formula, space group, functional, remark, result
Na15Y3Cu2, P4/mmm, DFT-r2SCAN, -, E_f -0.01 eV atom⁻¹
Cs3ThO3I, P6_3/m, DFT-r2SCAN, -, cell volume per atom 36.8 Å3/atom
SrHSeBr, C2/m, optB86b-vdW, -, cell volume per atom 29.1 Å3/atom
NaV2F6, P4/nbm, r2SCAN+U, -, calculated bandgap energy 0.00 eV
LaAgO2, R-3m, r2SCAN+rVV10, -, shear modulus G 22 GPa; E-modulus 61 GPa
NdRuB2, Pnma, DFT-PBE, 4f levels left out, calculated bandgap energy 0.00 eV
Ca2MnNbO6, P2_1/c, DFT-PBE, -, E_f -2.63 eV atom⁻¹
Cs2Mn2V3O11, Cm, r2SCAN+U, -, mass per unit volume 3.50 g/cm3; E_compound − E_competing phases 82 meV atom⁻¹
Fe2Ir3Al, P-3m1, DFT-r2SCAN, -, total magnetic moment per atom 0.80 μ_B/atom
Ta2ReIr, Fm-3m, DFT-r2SCAN, -, cell volume per atom 16.2 Å3/atom
KCoO2, P41212, r2SCAN+U, -, calculated bandgap energy 1.71 eV
Ni7Si4P8, C2/m, DFT-PBE, -, cell volume per atom 13.6 Å3/atom
SrHfV2O8, C2/m, DFT-r2SCAN, -, total magnetic moment per atom 0.00 μ_B/atom
ZrTiCo4, R-3m, DFT-PBE, -, total magnetic moment per atom 0.00 μ_B/atom
LaCrC2, Amm2, DFT-r2SCAN, -, min(E_non-FM) − EFM -31 meV per magnetic atom
CsCd4As3, R-3m, DFT-HSE06, -, calculated bandgap energy 0.08 eV